DFT results

Calculations on ordered Cu2ZnHf0.5Ti0.5Se4 (C2) with DFT (PBE) (remark: doubtful) yield a hole effective mass (harmonic mean over directions) of 0.716 m₀.
Calculations on the RuNiGe2 (110) surface (P4/mmm) (8.5 Å slab) with DFT (PBE) (remark: doubtful: it includes the strain energy of another functional's geometry) yield a surface energy of 0.62 J/m^2.